formula & symmetry & method & shear modulus of elasticity [GPa] & Young's modulus E [GPa] \\
\hline
AlBSc3 & #221 & r²SCAN & 59 & 144 \\
Ag2MgPo4Si & #82 & r²SCAN & 11 & 29 \\
LiBa4Ge2ON5 & P1 & r²SCAN & 23 & 63 \\
Ga2O8V3 & #15 & r2SCAN+U & 71 & 186 \\